r²SCAN+rVV10 predicts that a slab model of the orthorhombic Pca21 ZrO2 (001) surface (free-standing, 6 cation layers) (polarization along c, 1×2 surface cell, positive and negative polar surfaces bearing 2 OH⁻ and 2 H⁺ respectively, Nd-doped (2 on Zr sites, with 1 O vacancy, per 53 Å² cell), dopants in the surface cation layer on the positive side) (remark: not checked against measurements; includes a lasting rearrangement of the host) has a solution energy (taking up hexagonal Nd2O3 and giving off monoclinic ZrO2) of -0.573 eV per Nd. one-shot HSE06 on r²SCAN+rVV10 orbitals and geometries gives a slab model of the orthorhombic Pca21 Hf0.5Zr0.5O2 (100) surface (free-standing, 6 cation layers) (P along the c axis, layer-ordered Hf/Zr with one cation species per plane, (1×2) in-plane cell, bare surfaces, 2 Nd on Hf sites and 1 O vacancy per 51 Å², dopants at the film centre) (remark: not checked against measurements; the doped film is only metastable) a solution energy (taking up hexagonal Nd2O3 and giving off monoclinic HfO2) of 0.671 eV per Nd.